Simulation summary

DFT-r2SCAN gives PbCdSn2Se4 (space group C2/m, #12) (-1.5% biaxial strain in the (010) plane) a calculated band gap E_g of 0.5 eV.

DFT-r2SCAN gives B4PAs2Sb (space group R3m) (-0.5% biaxial strain in the (11-20) plane) a calculated band gap E_g of 0.6 eV.

SCAN0 predicts that InAl2NAs2 (space group P3m1) has a calculated band gap E_g of 1.0 eV.

DFT (LDA) gives HfZrTa2N4 (space group Pmm2, #25) a calculated band gap E_g of 0.0 eV.